Relaxed structures from a DFT study of interstitial Ar in HfZrO4 (P-1)

They can include metastable forms and reference structures, such as a clean host or a free molecule. Learned potentials proposed many of the starting structures, and made any amorphous part.

A periodic cell (ArHf12O48Zr12, charge +1, atomic moments summing to 0.9 μB), relaxed in r2SCAN with forces of up to 0.24 eV/Å left:
73
Lattice="-6.0065 5.1987 -5.2178 -6.0416 -5.2094 -5.2139 -3.3502 0.0228 10.493" pbc="T T T"
O -8.622 -0.787 -7.123
Zr -10.342 0.132 -6.497
Hf -7.466 -2.364 -6.345
Hf -7.322 2.822 -6.138
O -8.993 1.566 -5.708
O -10.97 -1.289 -5.209
O -6.441 -3.838 -5.091
O -11.423 1.278 -4.993
O -6.224 1.299 -4.999
O -8.203 -1.632 -4.437
O -8.115 3.515 -4.311
Hf -9.83 -2.813 -4.037
Hf -9.829 2.389 -4.013
Hf -4.672 2.378 -4.038
Zr -12.085 -0.222 -3.566
Zr -6.982 -0.174 -3.639
O -8.631 0.953 -3.228
O -5.395 -1.338 -2.736
O -10.469 -1.346 -2.635
O -5.274 3.86 -2.63
O -5.658 -3.866 -2.458
O -10.974 1.384 -2.385
O -5.841 1.369 -2.411
O -12.776 -0.893 -1.674
O -7.67 -0.89 -1.728
O -2.521 -0.873 -1.702
O -7.587 4.352 -1.712
Zr -4.248 0.228 -1.457
Zr -9.382 0.249 -1.412
Zr -14.474 0.22 -1.321
Hf -6.472 -2.374 -1.037
Hf -6.488 2.793 -0.995
O -3.113 1.798 -0.764
O -8.151 -3.481 -0.708
O -8.196 1.755 -0.682
O -4.895 -1.301 -0.075
O -10.022 -1.281 -0.043
O -10.534 1.315 0.239
O -5.361 1.292 0.192
O -13.35 0.558 0.623
O -7.218 -1.732 0.849
O -12.285 -1.831 0.92
O -7.213 3.472 0.908
Hf -8.911 -2.838 1.191
Hf -8.92 2.416 1.226
Zr -11.126 -0.297 1.487
Zr -6.029 -0.209 1.556
Zr -0.86 -0.189 1.599
O -7.797 -4.351 1.917
O -7.726 0.904 1.861
O -2.561 0.952 1.895
Ar -12.293 1.975 2.399
O -9.616 -1.339 2.527
O -4.418 -1.31 2.59
O -9.582 3.869 2.642
O -10.1 -3.822 2.825
O -4.909 1.356 2.805
O -9.948 1.367 2.884
O -6.756 -0.86 3.399
Zr -3.32 0.244 3.79
Zr -8.444 0.263 3.786
Hf -5.546 -2.276 4.187
Hf -5.551 2.788 4.201
O -7.416 -3.205 4.298
O -7.27 1.745 4.53
O -9.258 -1.225 5.127
O -3.996 -1.256 5.223
O -9.158 3.93 5.262
O -4.442 1.294 5.416
O -6.471 -1.466 5.912
Hf -8.239 -2.659 6.194
Zr -5.13 -0.165 6.855
O -6.855 0.927 7.171

A periodic cell (ArHf12O48Zr12, charge +2), relaxed in HSE06 with forces of up to 0.16 eV/Å left:
73
Lattice="-6.0065 5.1987 -5.2178 -6.0416 -5.2094 -5.2139 -3.3502 0.0228 10.493" pbc="T T T"
O -8.544 -0.82 -6.972
Zr -10.292 0.183 -6.708
Hf -7.429 -2.348 -6.298
Hf -7.29 2.81 -6.228
O -9.097 1.771 -6.063
O -10.935 -1.288 -5.279
O -6.411 -4.036 -5.12
O -6.249 1.222 -5.083
O -11.394 1.253 -5.081
O -8.079 -1.804 -4.354
O -8.064 3.348 -4.335
Hf -5.058 -3.002 -4.119
Hf -9.823 -2.826 -4.082
Hf -9.81 2.341 -4.127
Zr -12.045 -0.239 -3.66
Zr -6.91 -0.236 -3.66
Zr -6.971 4.877 -3.632
O -8.642 0.811 -3.411
O -10.478 -1.39 -2.676
O -5.328 -1.448 -2.706
O -5.364 3.788 -2.654
O -5.961 -3.935 -2.465
O -10.91 1.305 -2.483
O -5.77 1.283 -2.473
O -7.627 -0.891 -1.772
O -12.716 -0.822 -1.688
O -7.687 4.264 -1.735
O -2.349 -0.699 -1.595
Zr -9.331 0.162 -1.48
Zr -4.179 0.19 -1.477
Zr -14.417 0.201 -1.406
Hf -6.466 -2.408 -1.052
Hf -6.441 2.773 -1.042
O -8.189 -3.48 -0.752
O -3.118 1.814 -0.839
O -8.183 1.693 -0.725
O -10.029 -1.262 -0.061
O -4.864 -1.275 -0.082
O -5.352 1.26 0.147
O -10.517 1.262 0.166
O -7.19 -1.679 0.801
O -12.294 -1.832 0.939
O -7.188 3.459 0.873
Hf -8.872 -2.732 1.135
Hf -8.874 2.374 1.173
Zr -5.96 -0.191 1.503
Zr -11.206 -0.242 1.574
O -13.07 0.721 1.828
O -2.682 0.796 1.831
O -7.732 -4.291 1.91
O -7.692 0.864 1.915
O -9.637 -1.297 2.542
O -4.494 -1.373 2.566
O -9.492 3.905 2.613
O -9.996 -3.772 2.811
O -4.951 1.302 2.807
O -10.037 1.379 2.797
O -6.996 -1.249 3.213
Zr -8.491 0.233 3.778
Zr -3.352 0.202 3.776
Hf -5.472 -2.517 4.128
Hf -5.567 2.796 4.19
O -7.356 1.833 4.444
O -6.564 -0.714 4.494
O -7.279 -3.44 4.646
O -9.178 -1.315 5.182
O -9.084 3.918 5.245
O -4.078 -1.292 5.256
O -4.409 1.33 5.408
Hf -8.021 2.371 6.393
Ar -6.061 -2.211 6.893
Zr -4.921 0.063 6.931
O -6.819 0.737 7.031

A periodic cell (ArHf12O48Zr12, charge +1, net moment 1 μB), relaxed in HSE06 with forces of up to 0.19 eV/Å left:
73
Lattice="-6.0065 5.1987 -5.2178 -6.0416 -5.2094 -5.2139 -3.3502 0.0228 10.493" pbc="T T T"
Ar -9.146 -1.966 -7.551
Zr -10.307 0.313 -6.633
Hf -7.171 -2.538 -6.129
O -9.145 1.83 -6.071
O -8.084 -0.552 -5.778
O -10.892 -1.294 -5.397
O -6.225 1.27 -5.203
O -6.155 -3.979 -5.059
O -11.402 1.281 -5.104
O -8.105 3.48 -4.477
O -7.994 -1.973 -4.244
Hf -9.829 2.429 -4.139
Zr -6.949 -0.216 -3.828
Zr -12.043 -0.24 -3.735
O -8.63 0.9 -3.469
O -10.459 -1.366 -2.771
O -5.327 -1.359 -2.764
O -5.437 3.856 -2.826
O -5.789 1.335 -2.583
O -5.791 -3.86 -2.462
O -10.94 1.343 -2.518
O -12.804 -0.948 -1.934
O -2.534 -0.91 -1.908
O -7.635 -0.842 -1.868
O -7.668 4.306 -1.818
Zr -9.336 0.228 -1.591
Zr -4.244 0.182 -1.58
Zr -14.438 0.179 -1.518
Hf -6.46 2.8 -1.168
Hf -6.507 -2.351 -1.13
O -8.201 -3.473 -0.78
O -8.17 1.733 -0.843
O -2.909 1.481 -0.642
O -10 -1.262 -0.165
O -4.935 -1.266 -0.141
O -10.451 1.288 0.056
O -5.375 1.266 0.057
O -12.424 -1.551 0.56
O -7.181 3.476 0.736
O -7.262 -1.698 0.766
Hf -8.942 -2.819 1.102
Hf -3.822 2.295 1.088
Hf -8.892 2.426 1.055
Zr -11.074 -0.122 1.334
Zr -6.055 -0.225 1.489
Zr -0.932 -0.248 1.494
O -7.731 -4.298 1.809
O -7.778 0.87 1.786
O -2.604 0.877 1.884
O -12.783 0.782 1.988
O -9.774 -1.315 2.521
O -4.479 -1.328 2.47
O -9.552 3.859 2.469
O -10.095 1.345 2.686
O -4.944 1.319 2.687
O -10.01 -3.863 2.799
O -6.828 -0.935 3.367
Zr -8.511 0.208 3.673
Zr -3.341 0.225 3.712
Hf -5.588 -2.376 4.096
Hf -10.709 2.84 4.094
Hf -5.551 2.828 4.073
O -7.268 1.689 4.375
O -7.216 -3.572 4.507
O -4.015 -1.263 5.08
O -9.155 3.924 5.055
O -8.977 -1.343 5.15
O -4.476 1.307 5.354
O -6.259 -1.772 6.037
Hf -8.063 2.388 6.196
Hf -7.949 -2.832 6.412
Zr -5.128 -0.211 6.735
O -6.839 0.891 6.994

A periodic cell (ArHf12O48Zr12), relaxed in HSE06 with forces of up to 0.23 eV/Å left:
73
Lattice="-6.0065 5.1987 -5.2178 -6.0416 -5.2094 -5.2139 -3.3502 0.0228 10.493" pbc="T T T"
O -8.546 -0.836 -7.036
Zr -10.285 0.202 -6.738
Hf -7.403 -2.369 -6.34
Hf -7.245 2.822 -6.162
O -9.027 1.691 -5.955
O -10.925 -1.247 -5.302
O -6.305 -3.92 -5.134
O -11.388 1.287 -5.088
O -6.207 1.282 -5.023
O -8.108 -1.714 -4.392
O -8.044 3.44 -4.331
Hf -9.817 -2.789 -4.089
Hf -9.804 2.375 -4.105
Zr -12.039 -0.197 -3.665
Zr -6.924 -0.205 -3.668
O -8.627 0.89 -3.357
O -10.478 -1.325 -2.695
O -5.307 -1.337 -2.738
O -5.348 3.825 -2.667
O -5.855 -3.834 -2.499
O -10.933 1.367 -2.458
O -5.799 1.335 -2.448
O -12.782 -0.872 -1.755
O -7.653 -0.867 -1.798
O -7.625 4.344 -1.764
O -2.376 -0.671 -1.601
Zr -14.495 0.234 -1.477
Zr -9.369 0.247 -1.467
Zr -4.184 0.25 -1.459
Hf -6.463 -2.366 -1.092
Hf -6.443 2.815 -1.049
O -8.186 -3.466 -0.786
O -3.09 1.834 -0.783
O -8.174 1.737 -0.741
O -10.037 -1.26 -0.1
O -4.867 -1.27 -0.108
O -5.34 1.298 0.143
O -10.496 1.28 0.207
O -7.226 -1.676 0.736
O -7.193 3.511 0.838
O -12.292 -1.794 0.861
Hf -8.911 -2.778 1.114
Hf -8.871 2.387 1.174
Zr -11.195 -0.265 1.532
Zr -5.997 -0.216 1.489
Zr -0.876 -0.201 1.556
O -13.112 0.624 1.725
O -2.604 0.876 1.815
O -7.727 -4.271 1.868
O -7.648 0.93 1.854
Ar -11.838 2.579 2.173
O -9.608 -1.331 2.503
O -4.424 -1.317 2.522
O -9.52 3.907 2.568
O -10.047 -3.815 2.758
O -4.9 1.35 2.773
O -9.865 1.333 2.886
O -6.832 -1.01 3.197
Zr -3.322 0.231 3.738
Zr -8.382 0.2 3.772
Hf -5.594 -2.291 4.133
Hf -5.555 2.823 4.154
O -7.269 -3.459 4.492
O -7.242 1.703 4.508
O -9.224 -1.26 5.124
O -4.045 -1.266 5.178
O -9.066 3.973 5.216
O -4.437 1.289 5.384
O -6.613 -1.228 5.668
Hf -8.161 -2.766 6.243
Hf -8.011 2.401 6.418
Zr -5.125 -0.114 6.778
O -6.798 0.967 7.177

A periodic cell (ArHf12O48Zr12, charge -1, net moment 1 μB), relaxed in HSE06 with forces of up to 0.22 eV/Å left:
73
Lattice="-6.0065 5.1987 -5.2178 -6.0416 -5.2094 -5.2139 -3.3502 0.0228 10.493" pbc="T T T"
O -8.547 -0.854 -6.96
Zr -10.219 0.294 -6.711
Hf -7.364 -2.38 -6.298
Hf -7.445 2.768 -6.336
O -9.009 1.593 -5.754
O -10.937 -1.258 -5.311
O -6.32 -3.92 -5.136
O -11.419 1.281 -5.092
O -6.248 1.257 -5.061
O -8.128 -1.718 -4.389
O -8.175 3.506 -4.403
Hf -9.85 -2.794 -4.108
Hf -9.854 2.375 -4.056
Zr -12.07 -0.232 -3.677
Zr -6.952 -0.202 -3.67
O -8.63 0.914 -3.297
O -5.327 3.839 -2.756
O -10.481 -1.319 -2.696
O -5.38 -1.344 -2.715
O -5.806 -3.884 -2.529
O -10.986 1.346 -2.472
O -5.816 1.34 -2.455
O -12.828 -0.89 -1.798
O -7.661 -0.869 -1.756
O -2.557 -0.9 -1.832
O -7.638 4.333 -1.809
Zr -9.387 0.241 -1.46
Zr -4.245 0.215 -1.49
Hf -6.487 -2.395 -1.077
Hf -6.45 2.838 -1.081
O -8.203 -3.458 -0.797
O -8.168 1.733 -0.762
O -3.063 1.742 -0.806
O -9.999 -1.266 -0.091
O -4.915 -1.275 -0.111
O -5.366 1.289 0.138
O -10.532 1.356 0.119
Ar -13.38 -0.032 0.604
O -7.214 -1.739 0.837
O -7.215 3.49 0.804
O -12.136 -2.032 0.98
Hf -8.973 -2.772 1.106
Hf -8.942 2.389 1.102
Zr -6.047 -0.188 1.53
Zr -0.944 -0.232 1.481
Zr -11.1 -0.153 1.659
O -7.809 -4.338 1.783
O -7.734 0.899 1.822
O -2.622 0.895 1.804
O -12.599 1.501 2.279
O -4.469 -1.318 2.517
O -9.611 3.896 2.465
O -9.538 -1.339 2.593
O -10.133 -3.825 2.723
O -4.916 1.38 2.746
O -9.965 1.38 2.818
O -6.726 -0.765 3.427
Zr -8.592 -4.958 3.626
Zr -3.353 0.229 3.711
Zr -8.467 0.241 3.763
Hf -5.617 -2.346 4.123
Hf -5.555 2.82 4.19
O -7.424 -3.263 4.295
O -7.302 1.774 4.467
O -4.01 -1.252 5.105
O -9.293 3.903 5.057
O -9.169 -1.219 5.189
O -4.444 1.249 5.324
O -6.384 -1.592 5.948
Hf -8.042 -2.707 6.37
Hf -8.01 2.338 6.387
Zr -5.15 -0.202 6.729
O -6.922 0.803 7.076

A periodic cell (ArHf12O48Zr12, charge -2), relaxed in HSE06 with forces of up to 0.18 eV/Å left:
73
Lattice="-6.0065 5.1987 -5.2178 -6.0416 -5.2094 -5.2139 -3.3502 0.0228 10.493" pbc="T T T"
O -8.561 -0.921 -7.016
Zr -10.25 0.185 -6.676
Hf -7.447 -2.452 -6.298
Hf -7.318 2.803 -6.281
O -9.073 1.718 -6.001
O -10.921 -1.306 -5.303
O -6.289 1.258 -5.111
O -6.251 -3.968 -5.023
O -11.372 1.255 -5.048
O -8.18 -1.722 -4.368
O -8.091 3.458 -4.357
Hf -9.813 2.387 -4.087
Hf -9.857 -2.864 -4.037
Zr -6.946 -0.257 -3.709
Zr -12.06 -0.214 -3.651
O -8.634 0.863 -3.389
O -10.477 -1.354 -2.675
O -5.335 -1.397 -2.727
O -5.349 3.835 -2.686
O -5.782 1.292 -2.516
O -5.82 -3.889 -2.416
O -10.915 1.358 -2.442
O -7.642 -0.9 -1.779
O -12.722 -0.77 -1.75
O -2.46 -0.856 -1.692
O -7.631 4.303 -1.728
Zr -9.364 0.2 -1.473
Zr -4.138 0.258 -1.511
Zr -14.478 0.215 -1.424
Hf -6.451 2.773 -1.051
Hf -6.465 -2.391 -1.041
O -8.168 1.717 -0.775
O -8.178 -3.512 -0.731
O -2.955 1.569 -0.509
O -10.022 -1.271 -0.088
O -4.904 -1.288 -0.068
O -10.453 1.214 0.133
O -5.377 1.263 0.133
O -7.227 -1.754 0.838
O -12.4 -1.607 0.752
O -7.171 3.432 0.872
Hf -8.974 -2.885 1.121
Hf -8.94 2.411 1.136
Zr -6.042 -0.257 1.548
Zr -11.158 -0.231 1.53
Zr -0.921 -0.221 1.578
O -7.786 0.827 1.789
O -7.716 -4.324 1.871
O -12.939 0.771 1.889
O -2.591 0.898 1.956
O -9.632 -1.351 2.488
O -4.44 -1.334 2.541
O -9.485 3.847 2.618
O -10.108 1.365 2.738
O -4.953 1.323 2.752
O -9.984 -3.849 2.859
O -6.784 -0.896 3.436
Zr -8.56 0.207 3.64
Zr -3.367 0.209 3.796
Hf -5.598 2.832 4.138
Hf -5.561 -2.392 4.231
O -7.409 1.935 4.297
O -7.312 -3.44 4.496
O -9.294 -1.322 5.091
O -3.946 -1.327 5.146
O -9.136 3.966 5.219
O -4.549 1.395 5.325
Ar -7.334 -0.048 5.839
O -6.091 -2.061 6.24
Hf -8.005 -2.886 6.414
Hf -8.011 2.473 6.384
Zr -5.083 -0.151 6.877
O -6.569 1.542 7.529

A periodic cell (ArHf12O48Zr12, charge -2, net moment 2 μB), relaxed in HSE06:
73
Lattice="-6.0065 5.1987 -5.2178 -6.0416 -5.2094 -5.2139 -3.3502 0.0228 10.493" pbc="T T T"
O -8.527 -0.845 -7.05
Zr -10.319 0.234 -6.795
Hf -7.393 -2.376 -6.336
Hf -7.273 2.809 -6.142
O -8.983 1.676 -5.874
O -10.951 -1.264 -5.265
O -6.348 -3.932 -5.172
O -11.408 1.289 -5.061
O -6.208 1.266 -5.009
O -8.126 -1.724 -4.398
O -8.053 3.442 -4.312
Hf -9.82 -2.801 -4.098
Hf -9.782 2.35 -4.087
Zr -12.04 -0.21 -3.664
Zr -6.904 -0.25 -3.65
O -8.618 0.864 -3.323
O -10.473 -1.346 -2.68
O -5.285 -1.305 -2.693
O -6.021 -3.821 -2.552
O -5.347 3.761 -2.649
O -10.935 1.339 -2.441
O -5.826 1.314 -2.43
O -7.653 -0.899 -1.779
O -12.779 -0.875 -1.742
O -7.619 4.34 -1.744
O -2.403 -0.698 -1.622
Zr -14.51 0.239 -1.46
Zr -9.366 0.228 -1.453
Zr -4.2 0.231 -1.458
Hf -6.432 -2.396 -1.078
Hf -6.443 2.81 -1.033
O -8.189 -3.478 -0.782
O -3.101 1.829 -0.795
O -8.184 1.726 -0.734
O -10.042 -1.275 -0.091
O -4.862 -1.279 -0.079
O -5.352 1.278 0.148
O -10.513 1.271 0.213
O -7.227 -1.699 0.761
O -12.302 -1.829 0.857
O -7.209 3.491 0.862
Hf -8.921 -2.8 1.113
Hf -8.894 2.381 1.183
Zr -5.999 -0.237 1.507
Zr -11.228 -0.282 1.562
Zr -0.84 -0.195 1.572
O -13.231 0.547 1.639
O -7.748 -4.306 1.848
O -2.649 0.844 1.806
O -7.662 0.908 1.836
Ar -11.888 2.463 2.225
O -9.579 -1.342 2.507
O -4.431 -1.341 2.548
O -9.539 3.882 2.577
O -10.062 -3.813 2.741
O -4.923 1.342 2.771
O -9.858 1.329 2.889
O -6.815 -0.985 3.237
Zr -3.325 0.22 3.73
Zr -8.404 0.189 3.772
Hf -5.609 -2.314 4.163
Hf -5.565 2.81 4.161
O -7.318 -3.425 4.428
O -7.253 1.694 4.497
O -9.217 -1.25 5.125
O -4.021 -1.284 5.179
O -9.074 3.956 5.222
O -4.444 1.273 5.365
O -6.56 -1.243 5.712
Hf -8.152 -2.789 6.282
Hf -8.026 2.385 6.427
Zr -5.142 -0.144 6.788
O -6.822 0.956 7.178

A periodic cell (ArHf12O48Zr12, charge +2), relaxed in DD-RSH-CAM with forces of up to 0.24 eV/Å left:
73
Lattice="-6.0065 5.1987 -5.2178 -6.0416 -5.2094 -5.2139 -3.3502 0.0228 10.493" pbc="T T T"
O -8.561 -0.843 -6.994
Zr -10.289 0.18 -6.707
Hf -7.431 -2.348 -6.294
Hf -7.292 2.812 -6.23
O -9.087 1.751 -6.047
O -10.948 -1.29 -5.285
O -6.402 -4.038 -5.113
O -6.238 1.219 -5.079
O -11.382 1.253 -5.074
O -8.097 -1.774 -4.375
O -8.077 3.372 -4.357
Hf -5.056 -3.007 -4.113
Hf -9.82 -2.824 -4.078
Hf -9.805 2.341 -4.127
Zr -12.05 -0.24 -3.661
Zr -6.912 -0.236 -3.658
Zr -6.975 4.876 -3.629
O -8.623 0.836 -3.386
O -10.491 -1.383 -2.684
O -5.343 -1.449 -2.714
O -5.379 3.791 -2.659
O -5.948 -3.939 -2.46
O -10.897 1.3 -2.478
O -5.758 1.277 -2.463
O -7.642 -0.913 -1.794
O -7.702 4.245 -1.754
O -12.731 -0.84 -1.71
O -2.362 -0.715 -1.618
Zr -9.325 0.161 -1.479
Zr -4.175 0.192 -1.473
Zr -14.414 0.198 -1.407
Hf -6.469 -2.409 -1.052
Hf -6.446 2.772 -1.041
O -3.105 1.792 -0.813
O -8.176 -3.499 -0.729
O -8.168 1.667 -0.7
O -10.036 -1.262 -0.067
O -4.876 -1.276 -0.091
O -10.507 1.264 0.17
O -5.341 1.26 0.157
O -7.201 -1.66 0.782
O -12.305 -1.809 0.915
O -7.2 3.475 0.856
Hf -8.865 -2.729 1.137
Hf -8.872 2.375 1.175
Zr -5.965 -0.19 1.501
Zr -11.208 -0.245 1.572
O -13.059 0.731 1.846
O -7.719 -4.275 1.93
O -2.665 0.817 1.857
O -7.681 0.874 1.939
O -9.648 -1.295 2.539
O -4.51 -1.37 2.558
O -9.498 3.916 2.608
O -9.989 -3.776 2.818
O -4.936 1.301 2.814
O -10.026 1.384 2.8
O -7.002 -1.261 3.198
Zr -8.487 0.235 3.782
Zr -3.348 0.203 3.78
Hf -5.476 -2.521 4.121
Hf -5.569 2.798 4.189
O -6.576 -0.729 4.465
O -7.347 1.819 4.462
O -7.278 -3.45 4.652
O -9.186 -1.318 5.181
O -4.086 -1.292 5.247
O -9.094 3.912 5.24
O -4.399 1.334 5.416
Hf -8.02 2.373 6.393
Ar -6.059 -2.202 6.866
Zr -4.917 0.075 6.937
O -6.807 0.76 7.051

A periodic cell (ArHf12O48Zr12, charge +1, net moment 1 μB), relaxed in DD-RSH-CAM:
73
Lattice="-6.0065 5.1987 -5.2178 -6.0416 -5.2094 -5.2139 -3.3502 0.0228 10.493" pbc="T T T"
Ar -9.156 -1.947 -7.534
Zr -10.313 0.329 -6.634
Hf -7.171 -2.545 -6.127
O -9.141 1.827 -6.059
O -8.075 -0.529 -5.788
O -10.906 -1.283 -5.406
O -6.212 1.266 -5.2
O -6.154 -3.983 -5.055
O -11.388 1.284 -5.096
O -8.113 3.499 -4.5
O -8.004 -1.968 -4.267
Hf -9.823 2.43 -4.141
Zr -6.957 -0.223 -3.834
Zr -12.048 -0.239 -3.737
O -8.62 0.914 -3.454
O -10.477 -1.362 -2.781
O -5.342 -1.356 -2.771
O -5.461 3.849 -2.835
O -5.771 1.332 -2.572
O -5.778 -3.856 -2.455
O -10.922 1.34 -2.509
O -12.82 -0.971 -1.954
O -7.65 -0.863 -1.891
O -2.543 -0.925 -1.925
O -7.689 4.278 -1.848
Zr -9.328 0.227 -1.591
Zr -4.239 0.178 -1.576
Zr -14.431 0.176 -1.515
Hf -6.466 2.798 -1.166
Hf -6.513 -2.347 -1.127
O -8.186 -3.497 -0.759
O -8.157 1.708 -0.822
O -2.905 1.476 -0.637
O -10.016 -1.26 -0.175
O -4.949 -1.264 -0.145
O -10.44 1.286 0.065
O -5.36 1.274 0.066
O -12.423 -1.551 0.556
O -7.275 -1.67 0.745
O -7.199 3.507 0.712
Hf -8.934 -2.817 1.101
Hf -3.807 2.292 1.096
Hf -8.885 2.425 1.054
Zr -11.083 -0.125 1.33
Zr -0.942 -0.255 1.491
Zr -6.056 -0.217 1.487
O -7.71 -4.273 1.839
O -7.755 0.897 1.814
O -2.598 0.876 1.898
O -12.776 0.796 2
O -9.786 -1.312 2.513
O -4.497 -1.329 2.463
O -9.569 3.865 2.456
O -10.075 1.344 2.691
O -4.923 1.315 2.703
O -9.989 -3.865 2.807
O -6.839 -0.954 3.345
Zr -8.501 0.207 3.675
Zr -3.334 0.221 3.716
Hf -5.596 -2.38 4.098
Hf -10.712 2.839 4.091
Hf -5.555 2.827 4.074
O -7.254 1.67 4.4
O -7.205 -3.596 4.527
O -9.161 3.917 5.045
O -8.988 -1.352 5.144
O -4.03 -1.268 5.071
O -4.461 1.306 5.365
O -6.275 -1.754 6.018
Hf -8.062 2.385 6.198
Hf -7.95 -2.831 6.405
Zr -5.137 -0.211 6.73
O -6.829 0.903 7.019

A periodic cell (ArHf12O48Zr12), relaxed in DD-RSH-CAM with forces of up to 0.14 eV/Å left:
73
Lattice="-6.0065 5.1987 -5.2178 -6.0416 -5.2094 -5.2139 -3.3502 0.0228 10.493" pbc="T T T"
O -8.56 -0.865 -7.056
Zr -10.279 0.2 -6.743
Hf -7.403 -2.37 -6.34
Hf -7.253 2.825 -6.174
O -9.024 1.68 -5.951
O -10.938 -1.25 -5.313
O -6.292 -3.916 -5.122
O -11.375 1.288 -5.08
O -6.203 1.291 -5.016
O -8.121 -1.688 -4.416
O -8.056 3.461 -4.358
Hf -9.81 -2.788 -4.087
Hf -9.802 2.377 -4.107
Zr -12.044 -0.197 -3.666
Zr -6.928 -0.204 -3.668
O -8.61 0.916 -3.337
O -10.493 -1.322 -2.707
O -5.329 -1.339 -2.747
O -5.365 3.824 -2.673
O -5.849 -3.84 -2.489
O -5.783 1.333 -2.439
O -10.919 1.366 -2.449
O -12.796 -0.889 -1.776
O -7.671 -0.889 -1.824
O -7.645 4.319 -1.786
O -2.391 -0.68 -1.624
Zr -14.487 0.237 -1.479
Zr -9.364 0.248 -1.468
Zr -4.179 0.249 -1.46
Hf -6.467 -2.366 -1.092
Hf -6.449 2.815 -1.05
O -8.171 -3.489 -0.759
O -3.073 1.81 -0.759
O -8.158 1.711 -0.715
O -10.049 -1.266 -0.111
O -4.883 -1.268 -0.114
O -10.476 1.272 0.213
O -5.327 1.3 0.152
O -7.242 -1.651 0.714
O -12.306 -1.777 0.835
O -7.206 3.532 0.818
Hf -8.904 -2.777 1.118
Hf -8.868 2.387 1.177
Zr -11.203 -0.268 1.528
Zr -6.005 -0.216 1.493
Zr -0.883 -0.204 1.561
O -13.112 0.619 1.743
O -2.587 0.9 1.84
O -7.709 -4.248 1.89
O -7.628 0.955 1.882
Ar -11.819 2.568 2.155
O -9.626 -1.331 2.492
O -4.443 -1.314 2.516
O -9.523 3.918 2.562
O -10.033 -3.818 2.764
O -4.882 1.351 2.783
O -9.848 1.337 2.895
O -6.846 -1.022 3.189
Zr -3.318 0.232 3.739
Zr -8.374 0.201 3.774
Hf -5.602 -2.288 4.133
Hf -5.561 2.822 4.149
O -7.263 -3.468 4.514
O -7.233 1.688 4.527
O -9.226 -1.264 5.119
O -4.056 -1.265 5.168
O -9.082 3.972 5.207
O -4.425 1.291 5.397
O -6.606 -1.228 5.669
Hf -8.155 -2.768 6.252
Hf -8.008 2.401 6.419
Zr -5.133 -0.115 6.781
O -6.785 0.989 7.19

A periodic cell (ArHf12O48Zr12, charge -1, net moment 1 μB), relaxed in DD-RSH-CAM with forces of up to 0.16 eV/Å left:
73
Lattice="-6.0065 5.1987 -5.2178 -6.0416 -5.2094 -5.2139 -3.3502 0.0228 10.493" pbc="T T T"
O -8.567 -0.869 -6.979
Zr -10.213 0.299 -6.705
Hf -7.373 -2.377 -6.298
Hf -7.445 2.774 -6.332
O -8.995 1.578 -5.743
O -10.951 -1.257 -5.318
O -6.314 -3.909 -5.128
O -11.399 1.288 -5.083
O -6.236 1.254 -5.051
O -8.142 -1.695 -4.41
O -8.193 3.531 -4.429
Hf -9.843 -2.796 -4.11
Hf -9.846 2.381 -4.057
Zr -12.078 -0.228 -3.678
Zr -6.959 -0.203 -3.674
O -8.614 0.939 -3.275
O -5.348 3.831 -2.765
O -10.502 -1.317 -2.708
O -5.393 -1.342 -2.726
O -5.793 -3.883 -2.514
O -10.968 1.347 -2.468
O -5.8 1.333 -2.446
O -2.568 -0.922 -1.854
O -12.836 -0.902 -1.807
O -7.68 -0.891 -1.786
O -7.656 4.305 -1.837
Zr -9.381 0.241 -1.457
Zr -4.234 0.214 -1.487
Hf -6.496 -2.392 -1.077
Hf -6.454 2.838 -1.081
O -8.186 -3.484 -0.772
O -3.051 1.72 -0.784
O -8.148 1.707 -0.738
O -10.001 -1.276 -0.108
O -4.929 -1.275 -0.122
O -5.353 1.29 0.149
O -10.516 1.366 0.117
Ar -13.391 -0.039 0.613
O -7.23 -1.715 0.813
O -7.229 3.515 0.783
O -12.139 -2.031 0.961
Hf -8.969 -2.773 1.105
Hf -8.936 2.389 1.099
Zr -6.057 -0.188 1.53
Zr -0.946 -0.231 1.478
Zr -11.098 -0.152 1.648
O -7.795 -4.316 1.812
O -7.718 0.926 1.848
O -2.605 0.916 1.829
O -12.606 1.494 2.285
O -4.485 -1.314 2.511
O -9.621 3.904 2.453
O -9.55 -1.342 2.591
O -10.118 -3.83 2.733
O -9.956 1.387 2.825
O -4.898 1.376 2.755
O -6.743 -0.791 3.403
Zr -8.586 -4.954 3.634
Zr -3.344 0.231 3.716
Zr -8.462 0.239 3.762
Hf -5.622 -2.347 4.125
Hf -5.562 2.816 4.195
O -7.417 -3.272 4.314
O -7.29 1.743 4.482
O -9.302 3.912 5.048
O -4.026 -1.251 5.096
O -9.181 -1.223 5.183
O -4.431 1.249 5.331
O -6.39 -1.58 5.942
Hf -8.039 -2.707 6.369
Hf -8.002 2.333 6.385
Zr -5.156 -0.197 6.729
O -6.907 0.822 7.102
